compound & space group & case & method & isotropic HFCC for ¹³C [MHz] & b(¹³C) (where A∥ = a + 2b) [MHz] & atomic spin population (Voronoi partitioning) [electrons] \\
\hline
C & Fd-3m & Mn on C's site, charge +1, spin 1, about C3v symmetry, nucleus: C with 4 C at 1.51 to 1.55 Å, 2.56 Å from the atom with the most spin, mean of 12 alike & PBEsol on HSE06 geometries & 11.3 & 1.80 & 0.016 \\
zinc-blende SiC & - & Co replacing Si (Co_Si), 3C polytype, charge -2, spin 3/2, about Td symmetry, nucleus: C with 3 Si at 1.82 Å and 1 Co at 2.02 Å, 2.02 Å from the atom with the most spin, mean of 4 alike & PBEsol on HSE06 geometries & -1.73 & 2.87 & 0.101 \\